Calculated properties

YFeIrO6 (P-31c) was studied in r2SCAN+U, where its mean Bader charge (Y) equals 2.25 e, its mean Bader charge (Fe) equals 1.98 e, its mean Bader charge (Ir) equals 2.20 e and its mean Bader charge (O) equals -1.07 e.

Within r²SCAN, monoclinic Ca2PdP3 (P2_1/c) is found to have a mean Bader charge (Ca) of 1.45 e, a mean Bader charge (Pd) of -0.61 e and a mean Bader charge (P) of -0.76 e.

rhombohedral Sr3LaRhO6 (R-3c) was studied in r²SCAN, where its mean Bader charge (Sr) equals 1.59 e, its mean Bader charge (La) equals 1.95 e, its mean Bader charge (Rh) equals 1.18 e and its mean Bader charge (O) equals -1.31 e.

Within r2SCAN+U+rVV10, tetragonal Cs2TiBr4 (I4/mmm) is found to have a mean Bader charge (Cs) of 0.85 e, a mean Bader charge (Ti) of 1.47 e and a mean Bader charge (Br) of -0.79 e.

triclinic C6H5O2N (P-1) was studied in r2SCAN+rVV10, where its mean Bader charge (C) equals 0.46 e, its mean Bader charge (H) equals 0.21 e, its mean Bader charge (O) equals -1.24 e and its mean Bader charge (N) equals -1.34 e.

Within r2SCAN+rVV10, monoclinic Ga2TeSe2 (Cc) is found to have a mean Bader charge (Ga) of 0.94 e, a mean Bader charge (Te) of -0.42 e and a mean Bader charge (Se) of -0.73 e.

La2Cu4Ga3Al (P-4m2) was studied in r²SCAN, where its mean Bader charge (La) equals 1.53 e, its mean Bader charge (Cu) equals -0.78 e, its mean Bader charge (Ga) equals -0.30 e and its mean Bader charge (Al) equals 1.00 e.

Within r²SCAN, hexagonal VCoAs (P-62m) is found to have a mean Bader charge (V) of 1.12 e, a mean Bader charge (Co) of -0.14 e and a mean Bader charge (As) of -0.98 e.